Crystal & Symmetry & Method & Result \\
\hline
CaPdGe2 & Cmcm & PET-MAD-S 1.6 (machine-learned potential) & arithmetic mean of the Voigt and Reuss shear moduli 36.54 GPa; polycrystalline Young's modulus (Hill) 94.35 GPa; highest phonon frequency at q = 0 for the cell used in the calculation 223.7 cm^-1; ν_H 0.291; isotropic aggregate V_P 4.389 km s⁻¹; transverse elastic wave velocity in the polycrystal 2.383 km s⁻¹ \\
Ga6Al2P4SbAs3 & Cm & PET-OMat-S (machine-learned potential) & arithmetic mean of the Voigt and Reuss shear moduli 40.63 GPa; polycrystalline Young's modulus (Hill) 100.8 GPa; highest phonon frequency at q = 0 for the cell used in the calculation 402.8 cm^-1; formation energy referenced to the Pm phases of Ga3AlP2Sb2 and Ga3AlP2As2 10.38 meV/atom; ν_H 0.240; Vickers hardness (empirical model) 6.135 GPa \\
yttrium zirconium germanide YZrGe & I4/mmm, No. 139 & MACE-MPA-0 (machine-learned potential) & arithmetic mean of the Voigt and Reuss shear moduli 44.64 GPa; polycrystalline Young's modulus (Hill) 111.0 GPa; c11 115.6 GPa; c12 62.71 GPa; c13 41.73 GPa; c33 126.4 GPa \\
lead cadmium selenide PbCd2Se3 & C2/c, No. 15 & MACE-MPA-0 (machine-learned potential) & arithmetic mean of the Voigt and Reuss shear moduli 22.56 GPa; polycrystalline Young's modulus (Hill) 58.30 GPa; ν_H 0.292; isotropic aggregate V_P 3.267 km s⁻¹; transverse elastic wave velocity in the polycrystal 1.771 km s⁻¹; Θ_D (elastic) 199.3 K \\
AgCdHgAlS4 & Ama2, No. 40 & PET-OMat-S (machine-learned potential) & arithmetic mean of the Voigt and Reuss shear moduli 14.61 GPa; polycrystalline Young's modulus (Hill) 39.74 GPa; highest phonon frequency at q = 0 for the cell used in the calculation 396.1 cm^-1; formation energy referenced to the Ama2 phases of AgCd2AlS4 and AgHg2AlS4 -3.048 meV/atom; ν_H 0.360; isotropic aggregate V_P 3.677 km s⁻¹ \\
Ag2HgGeS4 & I-4 & PET-OMAD-S (machine-learned potential) & arithmetic mean of the Voigt and Reuss shear moduli 15.34 GPa; polycrystalline Young's modulus (Hill) 42.52 GPa; c11 75.26 GPa; c12 58.09 GPa; c13 55.15 GPa; c33 73.04 GPa \\
Cu3AgCd2Ge2S4Se4 & C2, No. 5 & PET-OMat-S (machine-learned potential) & arithmetic mean of the Voigt and Reuss shear moduli 21.28 GPa; polycrystalline Young's modulus (Hill) 56.89 GPa; highest phonon frequency at q = 0 for the cell used in the calculation 326.5 cm^-1; formation energy referenced to the Fmm2 phases of Cu2CdGeS2Se2 and Ag2CdGeS2Se2 4.959 meV/atom; ν_H 0.336; isotropic aggregate V_P 4.128 km s⁻¹ \\
Ga4SeS3Te2 & Cm & PET-MAD-S 1.6 (machine-learned potential) & arithmetic mean of the Voigt and Reuss shear moduli 20.96 GPa; polycrystalline Young's modulus (Hill) 50.73 GPa; highest phonon frequency at q = 0 for the cell used in the calculation 363.3 cm^-1; formation energy referenced to the I41md phases of Ga2Se2Te and Ga2S2Te 0.996 meV/atom; ν_H 0.210; isotropic aggregate V_P 3.596 km s⁻¹ \\